First-principles data

formula  symmetry  system  theory  remark  overall reaction energy, normalized per atom removed [eV]
fluorinated β-Ga2O3(010), with 11.6 F per nm²  -  reaction Ga* + 3 F* + 3 iPrOH(g) → Ga vacancy + Ga(OiPr)3(g) + 3 HF(g) at a top Ga atom (originally bonded to 3 F and 2 O), 1.37 nm² cell  HSE06-D3(BJ)//r2SCAN+rVV10  r2SCAN+rVV10 missed its lab check on which materials etch; the surface is metastable, as it has a lower form  4.99
(0001) LaF$_{3}$  -  reaction La* + 3 F* + 2 SiBr4(g) → La vacancy + LaFBr2(g) + 2 SiFBr3(g) at a top La atom (originally bonded to 9 F), 1.33 nm² surface cell  rev-vdW-DF2//r2SCAN+rVV10  r2SCAN+rVV10 missed its lab check on which materials etch  4.45
InF3(01-12)  -  reaction In* + 3 F* + 2 Ga(NMe2)3(g) → In vacancy + InF(NMe2)2(g) + 2 GaF(NMe2)2(g) at a top In atom (originally bonded to 6 F), 1.17 nm² cell  RPBE//r2SCAN+rVV10  r2SCAN+rVV10 missed its lab check on which materials etch  2.65
β-ZrF$_{4}$(100) slab with one ZrF$_{4}$ unit added  -  reaction Zr* + 4 F* + 3 CH4(g) → ZrF(CH3)3(g) + 3 HF(g) at the added Zr atom (originally bonded to 6 F), 1.54 nm² surface cell  rev-vdW-DF2//r2SCAN+rVV10  r2SCAN+rVV10 missed its lab check on which materials etch  8.63
MgF$_{2}$ bulk  P42/mnm  etch reaction MgF2(s) + 2 Hhfac(g) → Mg(hfac)2(g) + 2 HF(g)  RPBE//r2SCAN+rVV10  only r2SCAN+rVV10 has a lab check's verdict  1.55
HfF$_{4}$ bulk  C2/c  etch reaction HfF4(s) + 2 CF3COOH(g) → HfF2(CF3COO)2(g) + 2 HF(g)  r2SCAN+rVV10  -  3.09
fluorinated bixbyite In2O3(111), with 3.4 F per nm²  -  reaction In* + 3 F* + pyridine(g) → In vacancy + InF3(py)(g) (py = pyridine) at a top In atom (originally bonded to 3 O and 3 F), 1.78 nm² cell  r2SCAN+rVV10  not checked against measurements  4.97
fluorinated monoclinic HfO$_{2}$($\bar{1}$11) surface at a F coverage of 18.3 nm⁻²  -  reaction Hf* + 4 F* + 2 NH3(g) → Hf vacancy + HfF4(NH3)2(g) at a top Hf atom (originally bonded to already come out onto the surface, 6.3 Å from its site, and has 6 F), restructured surface, 1.31 nm² supercell  RPBE//r2SCAN+rVV10  not checked against measurements; the surface has many rebuilt forms, and lower ones may exist; the surface is metastable, as it has a lower form  -0.20